Simulation summary

Calculations on orthorhombic BCoV (space group #63) with DFT-r2SCAN yield a Co quadrupolar coupling constant CQ (absolute value) of 14.4 MHz, a highest ν_NQR(Co) of 2.93 MHz, an EFG Vzz (B) of 0.08 ×10²¹ V/m², a ηQ(B) of 0.10, a B quadrupolar coupling constant CQ (absolute value) of 0.076 MHz and a highest ν_NQR(B) of 0.038 MHz.

With r²SCAN+rVV10, we obtain for monoclinic bismuth zinc titanate (Bi₂ZnTiO₆) (space group #8) a Ti quadrupolar coupling constant CQ (absolute value) of 5.17 MHz and a highest ν_NQR(Ti) of 1.02 MHz.